Simulation summary

CsKRb2Ag4Te4 in I4mm by ωB97X → calculated energy gap 5.47 eV